First-principles data

When CaSnS2 in P4/mmm is calculated with vdW-DF3-opt2, the energy of formation is -1.46 eV per atom.

When V6PtGa in Pm-3 is calculated with GGA-PBEsol, the energy of formation is -0.35 eV per atom.